With DFT-HSE06, we obtain for Ca1 O9 Sb2 Sr3 (P2₁/c) a computed minimum direct band gap of 3.48 eV, a computed E_g (with SOC) of 3.47 eV and a computed minimum direct band gap with spin-orbit coupling of 3.47 eV.

Calculations on Ca2 Ga4 Ni1 Rh3 (P4̄m2) with DFT-r2SCAN yield a bare Drude plasma energy of 4.12 eV, a minimum unscreened ħω_p over polarizations of 3.35 eV, a lowest plasmon energy of 13.65 eV, a −ε_1/ε_2 at 633 nm of 0.63, a total solar absorptance of an opaque surface of 34 % and a light transmittance τ_v of a 10 nm layer of 30 %.

Calculations on Y7PS5 (C2/m) with DFT-r2SCAN yield an electronic DOS at the Fermi energy of 0.45 per eV per atom.

Calculations on Au4 Mg2 Y1 Zn1 (R3̄m) with DFT-r2SCAN yield an Au–Zn nearest-neighbor distance of 2.68 angstrom, a Mg–Au nearest-neighbor distance of 2.75 angstrom and an Y–Au nearest-neighbor distance of 3.04 angstrom.

With DFT-r2SCAN, we obtain for HfMoIr6 (P4/mmm) a magnitude of the Mo quadrupole coupling constant of 0.558 MHz and a highest Mo NQR frequency of 0.167 MHz.

With DFT-r2SCAN, we obtain for Ru1 S2 (Pnnm) a K/G of 1.47, a longitudinal sound velocity v_L of 7.43 km/s, a v_t of 4.44 km/s, a mean sound velocity v_m of 4.91 km/s, a Debye temp. of 588 K and a minimum lattice thermal conductivity of 1.5 W/(m K).

With DFT-r2SCAN, we obtain for Mg4 Sr3 (I4/mmm) a CIE L* of 87, a color coordinate a* of 2, a yellowness (b*) of -2 and a chroma C* of 2.

Calculations on Al4 Ba1 Ni1 (Pmma) with DFT-r2SCAN yield an intensity reflection coefficient at 450 nm of 56 %, an intensity reflection coefficient at 550 nm of 54 %, an intensity reflection coefficient at 633 nm of 51 % and an intensity reflection coefficient at 650 nm of 52 %.

Calculations on thortveitite-type Mg₂As₂O₇ with GW (G0W0 from r²SCAN) yield a computed minimum direct band gap of 6.87 eV, a Z factor at the valence band edge of 0.79, a QP weight at the CBM of 0.85, a computed E_g (with SOC) of 6.87 eV and a computed minimum direct band gap with spin-orbit coupling of 6.87 eV.

With DFT-r2SCAN, we obtain for Ca2 O6 Pb1 Zr1 (R3) a Zr–O nearest-neighbor distance of 2.05 angstrom, a Pb–O nearest-neighbor distance of 2.14 angstrom and a Ca–O nearest-neighbor distance of 2.32 angstrom.

With r²SCAN shifted to the HSE06 gap, we obtain for LaB3O6 (C2/c) a n (λ = 589 nm, E at 10° to c) of 1.67, a RI at 589 nm (vibration direction 48° from a) of 1.74 and a refractive index at 589 nm for light polarized along b of 1.75. When LaB3O6 (C2/c) is measured, the refractive index is 1.662 (monoclinic, single crystal, at 589 nm, least principal value).

Calculations on BiIr4S8 (C2/m) with DFT-r2SCAN yield a bare Drude plasma energy of 1.74 eV, a minimum unscreened ħω_p over polarizations of 0.16 eV, a lowest plasmon energy of 22.33 eV, an interband absorption onset energy of 0.68 eV, a total solar absorptance of an opaque surface of 58 % and a light transmittance τ_v of a 10 nm layer of 26 %.

With DFT-HSE06, we obtain for NaLiIn2Cl4 (P1) a computed VBM–CBM gap of 1.9 eV.

With r²SCAN+U, we obtain for H4 Mn7 O24 P6 (P1̄) a paramagnetic Curie–Weiss temperature of -25 K.

With r²SCAN+rVV10 shifted to the HSE06 gap, we obtain for Bi2Se3 (P21/m) a computed absorption onset relative to the band gap of 0.45 eV, a direct-transition absorption onset at α = 10 × 10⁴ cm⁻¹ of 2.04 eV, an α_dir(589 nm) of 15 per μm and an ideal solar cell efficiency for a 0.5 μm thick absorber with direct absorption only of 23.7 %.

With DFT-r2SCAN, we obtain for RhZnAl2 (I-4m2) an electronic DOS at the Fermi energy of 0.25 per eV per atom.

Calculations on Y2ZnSnGe (Pmmn) with DFT-r2SCAN yield a bulk elastic modulus of 71 GPa.

With DFT-r2SCAN, we obtain for K2SrPbO4 (P2/m) a hole effective mass m_h* at 7° from the (100) normal of 2.5 m₀, a m_h* along b of 2.5 m₀ and a m_h at 7° to [001] of 4.8 m₀.

Calculations on Cl2 I1 Tl3 (Immm) with r²SCAN+rVV10 yield a mean Tl Bader volume of 32.8 Å³, a mean I Bader volume of 48.0 Å³ and a mean Cl Bader volume of 33.3 Å³.

Calculations on Cr2 V6 W1 (P1̄) with DFT-r2SCAN yield a volume of 13 Å3/atom.

Calculations on Au1 Ge1 In2 Sr1 (I4mm) with DFT-r2SCAN yield a bulk elastic modulus of 60 GPa.

Calculations on As3 Ge1 La1 Rh6 (P6̄m2) with DFT-r2SCAN yield an electronic DOS at the Fermi energy of 0.50 per eV per atom.

Calculations on Al3 Th1 (P6₃/mmc) with DFT-r2SCAN yield a resistivity–mean free path product along the worst axis of 15.7 ×10⁻¹⁶ Ω m².

With DFT-r2SCAN, we obtain for Ba1 Co1 La2 (P3̄m1) a magnetization of 0.042 T and a DOS spin polarization at E_F of -3 %.